| Crystal | Case | Functional | Remark | Electric quadrupole coupling constant C_Q of the O-17 nucleus [MHz] |
|---|---|---|---|---|
| low-density a-InGaZnO$_{4}$ (ρ = 5.53 g/cm³) | O atom (bonded to 1 In and 2 Ga; to 2 In and 2 Ga without the defect; 3.94 Å from the defect) at an O vacancy holding one H (charge -1; as H on metal; the missing O was bonded to 2 In, 1 Ga and 1 Zn; nearest metals Zn at 1.9 Å, Ga at 2.0 Å, In at 2.6 Å, In at 2.8 Å and Ga at 3.2 Å) | HSE06 on r2SCAN geometries | such values missed their lab check; a learned potential made the glass; metals trap two of the electrons, and in HSE06 such forms are almost never as stable as charge +1 | -3.01 |